Y2IrGa in P4/mmm, neutral N interstitial, 32-atom cell, from the pure elements / TM (remark: doubtful: it includes the strain energy of another functional's geometry) / E_form: -1.71 eV
Cr3Si-type Ta3Pt, neutral point defect V(Ta), 32-atom cell, Ta-rich / optPBE-vdW (remark: doubtful: it includes the strain energy of another functional's geometry) / E_form: 1.84 eV
Ti3Ta2NbRu6 in I4mm, neutral point defect Ru(Ti) (site 3 of 3), 24-atom cell, from the pure elements / HSE06 hybrid DFT (remark: doubtful: it includes the strain energy of another functional's geometry) / E_form: 1.50 eV
RbPb2Br5 in I4/mcm, neutral point defect V(Rb), 32-atom cell, from the pure elements / r2SCAN meta-GGA / E_form: 5.24 eV